- wurtzite AlN (P63mc), H on N's site, charge -1, 1 unpaired electron, H relaxed off the site, like an interstitial beside a vacancy, no free-carrier scattering, 1e20 defects/cm³, averaged over directions: r2SCAN + T-matrix and Boltzmann transport (remark: this method missed its lab check on dopants that give free carriers; the defect's scattering is probably a little low; leaves out scattering by the defect's spin or reorientation; the change in the bonds probably reaches beyond the atoms calculated) reduction of the lattice thermal conductivity at 300 K 70 %, added thermal resistivity at 300 K 6.6 m K/kW
- B3 AlAs, substitutional Sb on the Al site, defects of charge +2 at 1 × 10²⁰ cm⁻³, no scattering by free electrons or holes: HSE06 (partly with r2SCAN force constants) + T-matrix and Boltzmann transport (remark: the same calculation in r2SCAN missed its lab check on dopants that give free carriers; the defect's scattering is probably a little low; from a small supercell, whose images affect the defect strongly) reduction of the lattice thermal conductivity at 300 K 64 %, added thermal resistivity at 300 K 18 m K/kW